Computed values

hydroxylated wurtzite ZnO(0001), with 5.6 bridging OH per nm², surface Zn atom (bonded to 4 O; 1.3 Å below the adsorbate-free surface's top heavy atom) beside intact adsorbed SiMe3(NMe2), coverage 0.92 per nm²; r2SCAN ΔSCF on r2SCAN+rVV10 geometries (remark: its lab check passed, but had no case like this; the slab has an unscreened polarization field; the slab's own field lowers the top's lines by roughly 0.2 eV against the substrate's; a bond of the surface opens); Zn 2p3/2 chemical shift referenced to the substrate's own Zn 2p3/2 line: 0.27 eV; Zn 2p3/2 BE shift from the substrate line (initial-state part only): 0.11 eV